| Crystal | Case | Functional | Remark | E_des of the etch product [eV] |
|---|---|---|---|---|
| YF₃ surface with (010) orientation | reaction YBr* + 2 F* → Y vacancy + YF2Br(g) at a top Y atom (originally bonded to 8 F), 1.66 nm² cell | ωB97M-V//r2SCAN+rVV10 | not checked against measurements | 6.56 |